Computed values

MgCuP (P63/mmc), Ga substituting for Mg, 5.56% Ga; r2SCAN meta-GGA; electronic density of states near the Fermi level (within about 0.4 eV): 0.088 states/eV per atom
As4Te3S3 (Cm); r2SCAN+D3(BJ); heat of formation: -0.06 eV/atom
Mg4Pt4Zn3In (P-43m); DFT (PBEsol); bulk modulus: 92 GPa
Pd4GaAl3 (R3), neutral Ga vacancy (VGa), cell size N_atoms = 32; r2SCAN meta-GGA; mean radial displacement of the defect's first coordination shell (positive outward): -0.009 angstrom; largest host-atom relaxation distance: 0.049 angstrom
VW2Ge3Si3 (I4mm), (110) slab, 6.8 Å slab; MACE-MPA-0 (machine-learned potential); specific surface energy: 1.45 J m-2
Mg6NiO8 (Fm-3m); r2SCAN meta-GGA; longitudinal wave velocity of the polycrystalline aggregate: 9.006 km s⁻¹; isotropic aggregate VS: 5.513 km s⁻¹; Debye temperature from elastic constants: 851.8 K
MnP-type PtSi, Pd substituting for Pt (PdPt), 6.25% Pd-doped; DFT (PBEsol); lattice parameter a: 5.576 angstrom; length of lattice vector b: 3.600 angstrom; unit cell dimension c: 5.926 angstrom; ⟨d⟩ from the doped site to its 10 NNs: 2.656 angstrom; ΔV/V (per-atom volumes): -0.138 %
SrCa5Zn4 (P4/mmm), (110) slab, 10.4 Å slab; PET-OMat-S (machine-learned potential); specific surface energy: 0.46 J m-2
HfZrN2 (C2/m), (010) slab, 6.3 Å slab; r2SCAN meta-GGA; work function φ: 3.94 eV
SrZn (Pnma), (001) surface, 9.3 Å film; r2SCAN-L; electronic density of states near the Fermi level (within about 0.2 eV): 0.895 states/eV per atom
V2MoRu3 (P4/mmm), neutral V-on-Ru antisite (14-fold site), 24-atom cell, from the pure elements; PET-OMAD-S (machine-learned potential); energy of formation: -0.35 eV
RhCoP (P4/nmm), (101) slab, 9.0 Å slab; HSE06 hybrid DFT; electronic density of states near the Fermi level (within about 0.2 eV): 0.203 states/eV per atom; electron spin polarization in an energy window around EF: 10.95 %; maximum site-projected spin moment: 1.778 μB
MgPt5Pd2 (I4/mmm), (100) slab, 9.7 Å slab; HSE12; computed energy gap: 0.00 eV
KZnP, (11-20) film, about 10 Å thick (on the ordered crystal's own axes), with Rb for the outermost K; DFT (PBEsol); mean NN distance: 2.571 angstrom; out-of-plane distance between the outermost atoms: 9.094 angstrom; substituent–host nearest-neighbor distance in the film: 3.314 angstrom
Rb2CaSn2Se4 (C2/m); DFT (PBEsol); atomic volume: 31.0 Å³ per atom
PtPd9Zn2 (P4/mmm), Ni substituting for Pd (NiPd) (site 1 of 4), 1 out of 36; r2SCAN meta-GGA; substitution energy E_sub: 0.15 eV
Ba2PtPd (P2_1/m), (100) slab, 17.1 Å slab; WC (remark: doubtful: it includes the strain energy of another functional's geometry); specific surface energy: 0.80 J m-2
Cs3AuGe4 (Pmmn), (100) slab, 7.1 Å slab; HSE06 hybrid DFT; ionization energy: 2.54 eV
LaRhC2 (P4_1), neutral Rh vacancy (VRh), 32-atom simulation cell, with respect to the elemental phases; r2SCAN+rVV10+SOC (remark: doubtful: it includes the strain energy of another functional's geometry); energy of formation: 2.17 eV
WTi2VC4 (C2/m), (010) slab, 6.0 Å slab; DFT (PBEsol); electronic density of states near the Fermi level (within about 0.2 eV): 0.489 states/eV per atom
HfNi2As2 (P-3m1); DFT-LDA (remark: doubtful: it includes the strain energy of another functional's geometry); heat of formation: -0.62 eV/atom
Cs2BaCdAs2 (P-4m2); HSE06 hybrid DFT; atomic volume: 38.4 Å³ per atom
TiV2MoN4 (P3m1), Ta substituting for Mo (Ta_Mo), 1 out of 4; r2SCAN meta-GGA; electronic density of states near the Fermi level (within about 0.4 eV): 0.422 states/eV per atom
bowieite (Rh2S3), O substituting for S (OS) (site 1 of 2), 1 out of 24; SevenNet-0+D3(BJ) (machine-learned potential); substitution energy E_sub: 1.06 eV